DFT results

We ran r2SCAN+rVV10 on a freestanding (-101)-oriented monoclinic Hf0.5Zr0.5O2 (P21/c) thin film with a thickness of 8 cation layers (alternating Hf/Zr layers, NH substituted for O at 3 site(s) per 35 Å² cell on each side) (remark: the same calculation in HSE06 missed its lab check; sensitive to the arrangement of H; the k-mesh can miss a band edge) and found that its ionization energy from the bulk VBM averaged over both surfaces is 5.46 eV.

When a T-phase (P42/nmc) ZrO2 (101) film with 3 layers of metal ions and vacuum on both sides (Miller indices refer to a 3.6 × 3.6 × 5.2 Å cell, 4 O per 45 Å² cell on each surface replaced by 2 F each) is calculated with HSE06 on r2SCAN+rVV10 geometries (remark: this method missed its lab check; it may have no barrier to the lower form; only metastable; the k-mesh can miss a band edge), the ionization energy from the bulk VBM averaged over both surfaces is 11.19 eV.

When a free-standing (100) film of 8 cation layers cut from tetragonal (P42/nmc) HfO2 (indexed on a 3.6 × 3.6 × 5.2 Å cell, 2×1 cell, bare) is calculated with one-shot HSE06 on r2SCAN+rVV10 orbitals and geometries (remark: not checked against measurements; the film left that phase as it relaxed, and what it became depends on the search; the k-mesh can miss a band edge), the E_vac − E_VBM averaged over both surfaces is 6.71 eV, the depth of the conduction band minimum below the vacuum level, averaged over both faces is 1.26 eV and the theoretical band-gap energy (counting any surface states) is 5.45 eV.

We ran one-shot HSE06 on r2SCAN+rVV10 orbitals and geometries on free-standing TiO2 in the rutile structure (P42/mnm, (101) slab, thickness = 6 cation layers) (2×1 slab, coverage of 1 H2O per 50 Å² on each face) (remark: not checked against measurements; sensitive to the arrangement of H; the k-mesh can miss a band edge) and found that its E_vac − E_VBM averaged over both surfaces is 7.23 eV.

When a freestanding (110) film of cubic-phase CeO2 (fluorite, space group Fm-3m) with a thickness of 8 cation layers (with 4 adsorbed HF per face in a 42 Å² surface unit cell) is calculated with one-shot HSE06 on r2SCAN+rVV10 orbitals and geometries (remark: this method missed its lab check; sensitive to the arrangement of H; the k-mesh can miss a band edge), the ionization energy from the bulk VBM averaged over both surfaces is 8.18 eV.

We ran one-shot HSE06 on r2SCAN+rVV10 orbitals and geometries on a β-Ga2O3 film (C2/m phase, (010) orientation, free-standing, 7 cation layers) (indices defined for lattice constants 12.2, 3.0, 5.8 Å, nothing adsorbed) (remark: not checked against measurements; it may have no barrier to the lower form; only metastable; the k-mesh can miss a band edge) and found that its E_vac − E_VBM at the surface with the higher E_vac is 7.45 eV, its surface ionization potential on the side where the vacuum level lies lower is 7.25 eV, its higher-vacuum-level-side electron affinity is 4.51 eV, its χ (surface with lower E_vac) is 4.32 eV and its theoretical band-gap energy (counting any surface states) is 2.94 eV.